DFT results

## HfSi2 (001) (Cmcm) on top of GdAlO3 (001) (Pnma)
r2SCAN+rVV10 with HSE06 band edges results
remark: this method failed a lab check: a barrier's change between two metals on one substrate; 4f levels left out
electron barrier height: 2.44 eV
hole barrier height: 4.40 eV

## Cu(111) on Y2Si2O7(110) (thortveitite structure)
r2SCAN+rVV10 results
remark: this method failed a lab check: a work of adhesion's change between two substrates
separation work: 0.87 J m⁻²
work of adhesion (lesser of the work of separation and twice the metal surface energy): 0.87 J m⁻²
Young–Dupré contact angle: 122 deg

## HoTe (100) (Fm-3m)/Al (100) (Fm-3m) interface
r2SCAN+rVV10 results
ideal work of separation (W_sep): 1.17 J m⁻²
shortest interfacial contact distance: 2.91 Å
contact potential difference: -0.93 eV

## HfO2 (111) (Fm-3m)/1L-HfS2 interface
r2SCAN+rVV10 results
remark: an idealized interface; this method failed its lab check
clamped-ion inverse interface capacitance: 6.8 m²/F
clamped-ion EOT penalty: 2.3 Å

## NbRe electrode on a-HfO2
r2SCAN with HSE06 band edges results
remark: a learned potential made the glass; doubtful
hole barrier height: 3.991 eV

## Pnma SrZrO3(001) on Pnma YScO3(001)
r2SCAN+rVV10 with HSE06 band edges results
valence band step from YScO3 to SrZrO3: -0.59 eV
conduction band step from YScO3 to SrZrO3: -1.59 eV

## Sn electrode on a-SiO2
r2SCAN with HSE06 band edges results
remark: a learned potential made the glass; doubtful
hole barrier height: 5.105 eV

## I-42d ZnSnP2(100) on I-42d MgSiAs2(001), fit 3
r2SCAN+rVV10 results
remark: not checked against measurements
valence band step from MgSiAs2 to ZnSnP2: 0.12 eV
conduction band step from MgSiAs2 to ZnSnP2: -0.03 eV

## Zr3W electrode on a-ZrO2
r2SCAN results
remark: a learned potential made the glass
workfunction of the detached gate metal: 3.470 eV
work of separation with slabs frozen at the interface geometry: 3.906 J m⁻²

## Bi(0001) on WO3(−101) (monoclinic tungsten trioxide structure)
r2SCAN+rVV10 with HSE06 band edges results
electron barrier height: 0.12 eV

## F-43m CdSe(100) on I4/m Ga2Te5(121)
r2SCAN+rVV10 with HSE06 band edges results
valence band step from Ga2Te5 to CdSe: -0.06 eV
conduction band step from Ga2Te5 to CdSe: -0.17 eV

## Th (111) (Fm-3m)/Pd2B (110) (Pnnm) interface
r2SCAN+rVV10 results
ideal work of separation (W_sep): 3.00 J m⁻²
shortest interfacial contact distance: 2.89 Å
contact potential difference: -0.66 eV

## RuSe2 (100) (Pa-3) on a MoO3 (100) (Pnma) substrate
r2SCAN+rVV10 with HSE06 band edges results
valence band step from MoO3 to RuSe2: 2.00 eV
conduction band step from MoO3 to RuSe2: 0.03 eV

## V3B2/BAs (001) Schottky contact
r2SCAN with HSE06 band edges results
remark: this method failed its lab check
electron barrier height: 1.22 eV
hole barrier height: 0.54 eV

## PdS (101) (P4_2/m)/HfPdSn (110) (F-43m) interface
r2SCAN+rVV10 results
ideal work of separation (W_sep): 2.92 J m⁻²
shortest interfacial contact distance: 2.43 Å
interface dipole (ID): 0.88 eV

## Pmc21 ScAlN2(110) [wurtzite (10-10)] on Pn-3m SiC2N4(110)
r2SCAN+rVV10 results
ideal work of separation (W_sep): 0.85 J m⁻²
shortest interfacial contact distance: 1.93 Å
interface dipole (ID): -0.97 eV

## Pd3Pb/β-Ga2O3 (100) Schottky contact
r2SCAN with HSE06 band edges results
remark: this method failed its lab check
electron barrier height: 0.51 eV
hole barrier height: 3.67 eV

## Ni on O-terminated diamond(001)
r2SCAN with HSE06 band edges results
remark: this method failed its lab check
electron barrier height: 3.79 eV
hole barrier height: 1.51 eV

## a-SiO1.71N0.19/In2AsP
r2SCAN results
remark: a learned potential made the glass; this method failed its lab check
gate dielectric density: 2.292 g/cm^3
ε∞ of the gate dielectric: 2.270

## Ba2PbO4 (112) (I4/mmm)/InSe (0001) (P-6m2) interface
r2SCAN+rVV10 results
ideal work of separation (W_sep): 0.28 J m⁻²
shortest interfacial contact distance: 2.94 Å
interface dipole (ID): -0.20 eV

## largely disordered BaHf electrode on a-ZrO2, with 2 interfacial O atoms per nm²
r2SCAN results
remark: a learned potential made the glass; this method failed its lab check
effective work function: 3.471 eV

## NiSi2/Si (001) Schottky contact, with Zn segregation
r2SCAN with HSE06 band edges results
remark: this method failed its lab check
electron barrier height: 0.50 eV
hole barrier height: 0.62 eV

## 1L-MoTe2 contacted by PtTe2
r2SCAN+rVV10 results
unrelaxed interfacial cleavage energy: 0.279 J m⁻²
interfacial spacing: 3.711 Å
contact work function: 4.387 eV
vacuum-level shift ΔE_vac upon sheet adsorption: -0.102 eV

## MoSi2 (101) (I4/mmm) on top of Se (10-10) (P3_121)
r2SCAN+rVV10 with HSE06 band edges results
remark: this method failed a lab check: a barrier's change between two metals on one substrate
electron barrier height: 1.00 eV
hole barrier height: 0.58 eV